DFT results

FeCdF$_5$ in C2/c, monoclinic / r2SCAN+U / largest atom-resolved magnetic moment: 4.05 Bohr magnetons / spontaneous magnetization: 0.00 T / ferromagnetic stabilization energy relative to the lowest competing magnetic order: -39 meV per magnetic atom
V$_3$O$_3$F$_2$ in C2/c, monoclinic / r2SCAN+U / total magnetic moment per atom: 0.25 μ_B/atom
TcVF$_6$ in R$\bar{3}$, rhombohedral / HSE / electronic band gap at the HSE06 level: 1.38 eV
spinel cobalt orthotitanate in Fd$\bar{3}$m, cubic / r2SCAN+U / ferromagnetic stabilization energy relative to the lowest competing magnetic order: 2 meV per magnetic atom
SnZrSrBaO$_6$ in F$\bar{4}$3m, cubic / r²SCAN / total magnetic moment per atom: 0.00 μ_B/atom
RbFeO$_5$S in P2$_1$, monoclinic / r²SCAN / total magnetic moment per atom: 0.00 μ_B/atom
calcium metaborate in C2/c, monoclinic, ISPIN = 1 / r2SCAN+U / calculated density: 3.19 g cm⁻³; vs expt.: CaB2O4 (calciborite, Pccn): density = 2.878 g/cm³
TlCdF3 in R-3c / HSE / calculated E$_{gap}$: 5.22 eV
hexagonal zinc telluride in P6$_3$mc, hexagonal / r2SCAN+rVV10 / heat of formation: -0.53 eV atom⁻¹; vs expt.: ZnTe (F-43m): formation enthalpy = -28.1 kcal/mol (298 K)
Fe$_2$MgAg$_2$S$_5$ in Cm, monoclinic / r²SCAN / calculated minimum direct band gap: 0.81 eV
MnNiLi$_2$O$_4$ in P2/c, monoclinic / r2SCAN+U / cell volume per atom: 8.4 Å^3/atom
P$_2$O$_2$Cl$_2$F$_2$ in P2$_1$/m, monoclinic / r2SCAN+D4 / heat of formation: -1.83 eV atom⁻¹